Ni(CH2CHCH2)(ads) → Ni(CH2CHCH)(ads) + H(ads) on the Ni(111) surface was studied in harmonic transition-state theory on r²SCAN+rVV10//rev-vdW-DF2 (remark: the same calculation in rev-vdW-DF2 missed its lab check on barriers), where its log10 k_fwd (s⁻¹) at 200 °C equals 8.5, its log10 k_fwd (s⁻¹) at 300 °C equals 9.1, its log10 k_fwd (s⁻¹) at 400 °C equals 9.5 and its log10 kb (s⁻¹ per site, unit coverages) at 300 °C equals 7.3.
the reaction TaH(NH3)Cp2* → Ta(NH3)Cp2* + H* on N-terminated ε-TaN(10-11) was studied in harmonic transition-state theory on rev-vdW-DF2 (remark: this method missed its lab check on barriers; an adsorbate's ring lies on the surface, and has nearly left its metal; the barrier may be far too high, as the path may not begin at the reactant's lowest pose), where its log10 k_fwd (s⁻¹) at 200 °C equals 5.9, its log10 k_fwd (s⁻¹) at 300 °C equals 7.0 and its log10 k_fwd (s⁻¹) at 400 °C equals 7.8.
Within r²SCAN on HSE06 geometries, a Mo interstitial in hexagonal GaN (charge +3, spin 3/2, about Cs symmetry, nucleus: Mo with 6 N at 2.04 to 2.45 Å and 5 Ga at 2.44 to 2.69 Å, part of the defect and with the most spin) is found to have a site spin magnetisation (Voronoi-cell integration) of 2.058 electrons.
Within r²SCAN+rVV10//rev-vdW-DF2, cyclic CH2CH2CH2CHCHCH adsorbed on the Si-terminated (10-11) surface of hexagonal MoSi2 (remark: the same calculation in rev-vdW-DF2 missed its lab check) is found to have a reaction energy of formation from gaseous CH4 and gaseous H2 of 5.44 eV.